Computed values

Formula; Space group; Theory; Result
hexagonal PdMo4P5; P63/mmc; r2SCAN; "crystal density 7.28 g/cm^3; E_coh 4.87 eV per atom; N(E_F) 0.523 per eV per atom"
hexagonal SnNaP; P63mc; r2SCAN; ε_∞ 9.00
Dion–Jacobson Nb3Sr2RbO10; -; HSE06; calculated E_g 2.99 eV
tetragonal GaZn3Li4; P-4m2; r2SCAN, for the best-conducting or the mean polarisation; ħω_p of the lowest plasmon (most conductive polarisation or polarisation average) 2.64 eV